Calculated properties

Formula, System, Functional, Remark, Equilibrium charge state over the entire bandgap of amorphous In3GaZn2O8 [e]
oxygen vacancy near the a-HfO2/a-In3GaZn2O8 interface, distance from interface 1 into the amorphous HfO2: 0.8 Å, HISS, one site in one model; shallow levels aren't counted; the defect moves or rebonds away from this site; a lower structure may be missing, 2
Cl-decorated O vacancy near the interface of amorphous Al2O3 on amorphous In3GaZn2O8, distance from interface 1 into the amorphous In3GaZn2O8: 0.4 Å, HSE06, one site in one model; shallow levels aren't counted, 1